We ran PBEsol+SOC on ZrTaCoSi2 (F222) and found that its DOS near E_F (about ±0.4 eV) is 0.800 states/eV per atom, its maximum spin magnetic moment on a single atom is 1.017 Bohr magnetons and its largest single-atom μ_orb (magnitude) is 0.092 Bohr magnetons.
We ran DFT (LDA) on Hf2NbSe6 (R-3) and found that its enthalpy of formation is -1.14 eV/atom.
We ran PET-MAD-S 1.6 (machine-learned potential) on Ir4Bi4Se3S (R3) and found that its enthalpy of formation is -0.33 eV/atom.
We ran DFT-PBEsol on YKSe2 (P-3m1) (fixed YAgSe2 cell) and found that its calculated E_gap is 1.55 eV.
We ran r2SCAN-L on ordered Zr4Al0.5In0.5 (P4/m) and found that its DOS near E_F (about ±0.4 eV) is 1.090 states/eV per atom and its energy of mixing ΔE_mix (reference states: Zr4Al and Zr4In, both in space group I4/m) is -7.559 meV atom⁻¹.
When Tl2SrPbBr6 (R3) is calculated with r2SCAN+rVV10, the energy of mixing ΔE_mix (reference states: TlPbBr3 and TlSrBr3, both in space group R3c) is 4.187 meV atom⁻¹.
We ran DFT-PBEsol on MgScPt (I4mm) (on the lattice of MgScNi) and found that its DOS near E_F (about ±0.2 eV) is 0.602 states/eV per atom, its ⟨v_F⟩ is 4.740 10⁵ m/s, its Drude plasma energy ħω_p averaged over directions is 5.059 eV, its bare in-plane plasma frequency ω_p,ab is 4.878 eV, its ω_p ∥ c is 5.403 eV and its mean ρ_0 × λ over crystal directions is 11.26 10⁻¹⁶ Ω m².
When ordered ZnS0.2Te0.8 (I-4) is calculated with DFT (LDA), the V/N is 25.4 Å³/atom.
As measured, InSe (γ (3R), R3m) has a highest zone-centre phonon of 225 cm⁻¹ (single crystal, A1 nonpolar mode, Raman scattering). We ran DFT-PBEsol on indium monoselenide (Pnnm) (remark: without LO-TO splitting) and found that its highest Γ-point phonon frequency is 224 1/cm.
We ran MACE-MPA-0 (machine-learned potential) on B2PN (P-4m2) (remark: doubtful: it relaxed to a cell whose proportions differ from the given one's by over 8%) and found that its min. optical phonon freq. at Γ (imag. as negative) is 313.3 1/cm.
In the lab, unstrained SrRuO3 (perovskite, Pnma) shows an ordered moment of 1.4 μB (for Ru, neutron diffraction). We ran TASK on SRO (I4/mcm) ((110)-plane biaxial strain: -0.5%) and found that its DOS near E_F (about ±0.2 eV) is 0.270 states/eV per atom, its spin polarization P close to the Fermi level is -72.87 % and its maximum spin magnetic moment on a single atom is 1.498 Bohr magnetons.
When LaPt4Al3 (R-3m) (under biaxial strain of +2.25% in the (11-20) plane, other dimensions fixed) is calculated with DFT-r2SCAN, the mean distance to the closest neighbouring atom is 2.640 Å, the minimum first-shell coordination distance d_min of Al is 2.527 Å and the d_max from Al to its first coordination shell is 2.769 Å.
We ran MS-B86bl on ordered Sn0.3Si0.7 (R3m) (fixed Ge3Si7 cell) and found that its DOS near E_F (about ±0.2 eV) is 0.082 states/eV per atom.
When MoS3 (Imma) (+2% biaxial strain in the (001) plane) is calculated with GFN1-xTB (tight binding), the V/N is 19.7 Å³/atom.
When KTlS (P3m1) is calculated with PBEsol+D3(BJ), the K_0 is 24 GPa.
We ran DFT-PBEsol on Pb4MgS3Se2 (I4mm) and found that its V/N is 25.4 Å³/atom.